Sc3BC3 (P4/mmm, No. 123), neutral carbon vacancy (V_C) (next to 6 Sc), 28-atom cell, from the pure elements by PET-OMat-S (machine-learned potential) → formation energy 0.41 eV
Hf6Al2N (Fm-3m, No. 225), neutral carbon interstitial (C_i), 36-atom cell, from the pure elements by r2SCAN-L (remark: doubtful: it includes the strain energy of another functional's geometry) → formation energy -0.83 eV